Simulation summary

Task: estimate the DFT (PBEsol) result for LiNbIrAl in F-43m (remark: without LO-TO splitting).
Answer: top optical phonon 451 cm-1

Q: What does DFT (PBEsol) give for Cs2 Cu1 K1 Rb2 Sb2 in R-3m, #166 (remark: without LO-TO splitting)?
A: The top optical phonon is 233 cm-1.

Q: What does PET-OMat-S (machine-learned potential) give for GdCo2Ge2 in I4/mmm (on the lattice of NpCo2Ge2) (remark: without LO-TO splitting)?
A: The top optical phonon is 291 cm-1.

Task: estimate the SevenNet-0 (machine-learned potential) result for Cr3 Cu1 in Cmmm, #65 (remark: without LO-TO splitting).
Answer: top optical phonon 323 cm-1

Task: estimate the PET-OMat-S (machine-learned potential) result for MnFeHfGa2 in I-4m2 (remark: without LO-TO splitting).
Answer: top optical phonon 280 cm-1

Q: What does DFT (PBEsol) give for Ba4CoAu in C2/m (remark: without LO-TO splitting)?
A: The top optical phonon is 101 cm-1.

Q: What does MACE-MPA-0 (machine-learned potential) give for Mg1 O8 P4 in P-1, #2 (remark: without LO-TO splitting)?
A: The top optical phonon is 1107 cm-1.

Q: What does r2SCAN meta-GGA give for Al1 Ga4 In1 N6 in Cmmm, #65 (+1.6% strain applied along the [001] axis) (remark: without LO-TO splitting)?
A: The top optical phonon is 706 cm-1.

Q: What does PET-OMat-S (machine-learned potential) give for Co5GaAl4 in P4/mmm (remark: without LO-TO splitting)?
A: The top optical phonon is 393 cm-1.

Q: What does PET-OMAD-S (machine-learned potential) give for Ge2 In2 N1 Y2 in I4/mmm, #139 (remark: without LO-TO splitting)?
A: The top optical phonon is 473 cm-1.

Task: estimate the SevenNet-l3i5 (machine-learned potential) result for cubic Laves phase LaNi2 (remark: without LO-TO splitting).
Answer: top optical phonon 217 cm-1

Q: What does PET-OMat-S (machine-learned potential) give for Au5In in P4/mmm (remark: without LO-TO splitting)?
A: The top optical phonon is 139 cm-1.

Q: What does PET-OMat-S (machine-learned potential) give for Bi1 Cu3 in I4/mmm, #139 (remark: without LO-TO splitting)?
A: The top optical phonon is 164 cm-1.

Q: What does r²SCAN+D3(BJ) give for C3H6N2S in P21/c (remark: doubtful: the cells may differ in a second way, such as a distortion that only some of them made, so their differences needn't come from the stated change; without LO-TO splitting)?
A: The top optical phonon is 3551 cm-1.

Task: estimate the DFT (PBEsol) result for Ge2 Ir2 U1 in I4/mmm, #139 (+2% isotropic strain within the (001) plane) (remark: not the ground state; without LO-TO splitting).
Answer: top optical phonon 302 cm-1

Task: estimate the GFN1-xTB (tight binding) result for Al4 As1 B1 P4 in I-4, #82 (remark: without LO-TO splitting).
Answer: top optical phonon 509 cm-1

Task: estimate the MACE-MPA-0 (machine-learned potential) result for Hf2 O6 Rb1 Sc1 in P4/mmm, #123 (remark: without LO-TO splitting).
Answer: top optical phonon 652 cm-1

Task: estimate the PET-OMat-S (machine-learned potential) result for Au1 Ti2 V1 in P4/mmm, #123 (remark: without LO-TO splitting).
Answer: top optical phonon 265 cm-1

Task: estimate the PET-OMat-S+D3(BJ) (machine-learned potential) result for C5H5NO3S in P2_1/c, #14 (remark: without LO-TO splitting).
Answer: top optical phonon 3203 cm-1

Q: What does r2SCAN meta-GGA give for Mn4Si7 in P-4c2 (+0.8% uniaxial strain along [001]) (remark: without LO-TO splitting)?
A: The top optical phonon is 546 cm-1.

Task: estimate the DFT (PBEsol) result for Cd1 O6 Sr2 U1 in Fm-3m, #225 (remark: without LO-TO splitting).
Answer: top optical phonon 792 cm-1

Q: What does PET-OMAD-S (machine-learned potential) give for In1 Mg4 Se5 in I4/mmm, #139 (remark: without LO-TO splitting)?
A: The top optical phonon is 238 cm-1.

Task: estimate the HISS result for Al1 Cu1 Ta1 in Imma, #74 (remark: without LO-TO splitting).
Answer: top optical phonon 510 cm-1

Q: What does HSE06+D3(BJ) give for C6H4N2Se in P21/c (at 6 GPa) (remark: without LO-TO splitting)?
A: The top optical phonon is 3287 cm-1.